PdRh2La4 [I-42d, #122] by r2SCAN -> interband ε2 (3 eV) 16, interband ε2 (5 eV) 7.7
Cs2NaC2O6 [R-3m, #166] by r2SCAN -> interband ε2 (3 eV) 0.00, interband ε2 (5 eV) 0.00
SnCa2N [Cmcm, #63] by r2SCAN -> interband ε2 (3 eV) 10, interband ε2 (5 eV) 6.3
GaZn2La2 [C2/m, #12] by r2SCAN -> interband ε2 (0.5 eV) 69, interband ε2 (0.75 eV) 55, interband ε2 (1 eV) 36, interband ε2 (1.25 eV) 29, interband ε2 (1.5 eV) 26, interband ε2 (2 eV) 23
La4Au2N [Cmce] by r2SCAN -> interband ε2 (0.5 eV) 54, interband ε2 (0.75 eV) 30, interband ε2 (1 eV) 28, interband ε2 (1.25 eV) 25, interband ε2 (1.5 eV) 21, interband ε2 (2 eV) 12
Ta2TiSi6 [C222, #21] by r2SCAN -> interband ε2 (3 eV) 20, interband ε2 (5 eV) 21
Rh3La2Sb2 [I213, #199] by r2SCAN -> interband ε2 (3 eV) 12, interband ε2 (5 eV) 8.3
Bi12Pt4Ba [Im-3, #204] by r2SCAN+rVV10 -> interband ε2 (3 eV) 12, interband ε2 (5 eV) 6.2
InZrRh2 [I4/mmm, #139] by r2SCAN -> interband ε2 (0.5 eV) 19, interband ε2 (0.75 eV) 18, interband ε2 (1 eV) 18, interband ε2 (1.25 eV) 18, interband ε2 (1.5 eV) 19, interband ε2 (2 eV) 21
Ra2AmIrO6 [Fm-3m] by r2SCAN -> interband ε2 (0.5 eV) 51, interband ε2 (0.75 eV) 35, interband ε2 (1 eV) 12, interband ε2 (1.25 eV) 3.9, interband ε2 (1.5 eV) 0.94, interband ε2 (2 eV) 0.10
Mg3HfZr [P63mc] by r2SCAN -> interband ε2 (3 eV) 11, interband ε2 (5 eV) 5.0
BiTl3Se4 [R-3m, #166] by r2SCAN+rVV10 -> interband ε2 (3 eV) 25, interband ε2 (5 eV) 4.9
Bi3Te2Se2 [C2/m, #12] by r2SCAN+rVV10 -> interband ε2 (0.5 eV) 14, interband ε2 (0.75 eV) 12, interband ε2 (1 eV) 8.2, interband ε2 (1.25 eV) 5.0, interband ε2 (1.5 eV) 8.9, interband ε2 (2 eV) 25
Sc2La2O5 [Imma, #74] by r2SCAN -> interband ε2 (0.5 eV) 6.0, interband ε2 (0.75 eV) 4.6, interband ε2 (1 eV) 5.1, interband ε2 (1.25 eV) 3.4, interband ε2 (1.5 eV) 3.5, interband ε2 (2 eV) 2.9
Al6Ir5 [Immm, #71] by r2SCAN -> interband ε2 (3 eV) 9.4, interband ε2 (5 eV) 7.2
YCo3Ga2 [P6/mmm] by r2SCAN -> interband ε2 (3 eV) 12, interband ε2 (5 eV) 8.3
Au6Sc5Ca [Immm, #71] by r2SCAN -> interband ε2 (0.5 eV) 88, interband ε2 (0.75 eV) 26, interband ε2 (1 eV) 14, interband ε2 (1.25 eV) 9.2, interband ε2 (1.5 eV) 7.0, interband ε2 (2 eV) 6.0
SnZrY [P4/nmm, #129] by r2SCAN -> interband ε2 (0.5 eV) 36, interband ε2 (0.75 eV) 25, interband ε2 (1 eV) 18, interband ε2 (1.25 eV) 16, interband ε2 (1.5 eV) 19, interband ε2 (2 eV) 18
TaNb4W4 [I4/mmm] by r2SCAN -> interband ε2 (3 eV) 21, interband ε2 (5 eV) 24
AlCuSr [C2/m, #12] by r2SCAN -> interband ε2 (0.5 eV) 54, interband ε2 (0.75 eV) 43, interband ε2 (1 eV) 29, interband ε2 (1.25 eV) 23, interband ε2 (1.5 eV) 20, interband ε2 (2 eV) 13
AlPdTm [Pnma, #62] by r2SCAN -> interband ε2 (3 eV) 8.6, interband ε2 (5 eV) 6.6
Al5MnZr [P4/mmm, #123] by r2SCAN -> interband ε2 (0.5 eV) 49, interband ε2 (0.75 eV) 45, interband ε2 (1 eV) 41, interband ε2 (1.25 eV) 33, interband ε2 (1.5 eV) 32, interband ε2 (2 eV) 22
Zr3AsP2 [P63/mmc, #194] by r2SCAN -> interband ε2 (3 eV) 10, interband ε2 (5 eV) 9.9
NiZr4P [P4/mcc, #124] by r2SCAN -> interband ε2 (3 eV) 14, interband ε2 (5 eV) 8.7
Zr5Ge2 [C2/c, #15] by r2SCAN -> interband ε2 (0.5 eV) 59, interband ε2 (0.75 eV) 52, interband ε2 (1 eV) 40, interband ε2 (1.25 eV) 28, interband ε2 (1.5 eV) 24, interband ε2 (2 eV) 19
PdPrSb2 [P4/nmm, #129] by r2SCAN+rVV10 -> interband ε2 (3 eV) 12, interband ε2 (5 eV) 7.8
Pd4NiFe [Cmmm, #65] by r2SCAN -> interband ε2 (3 eV) 10, interband ε2 (5 eV) 4.9
GaPdV2 [P4/mmm, #123] by r2SCAN -> interband ε2 (3 eV) 19, interband ε2 (5 eV) 8.8
Ag2Pt15La2 [R-3m, #166] by r2SCAN -> interband ε2 (3 eV) 16, interband ε2 (5 eV) 6.4
Ga4PtRuSc2 [Amm2, #38] by r2SCAN -> interband ε2 (3 eV) 12, interband ε2 (5 eV) 9.6
Zn5AgSc6 [Cmmm, #65] by r2SCAN -> interband ε2 (0.5 eV) 28, interband ε2 (0.75 eV) 8.5, interband ε2 (1 eV) 7.4, interband ε2 (1.25 eV) 16, interband ε2 (1.5 eV) 18, interband ε2 (2 eV) 14
Ni6AsTe2 [I4mm, #107] by r2SCAN -> interband ε2 (0.5 eV) 76, interband ε2 (0.75 eV) 63, interband ε2 (1 eV) 32, interband ε2 (1.25 eV) 30, interband ε2 (1.5 eV) 21, interband ε2 (2 eV) 13